| Crystal | Space group | Theory | B0 [GPa] |
|---|---|---|---|
| Ag1 Co1 Sb4 | P21/c, monoclinic | SevenNet-l3i5 (machine-learned potential) | 72 |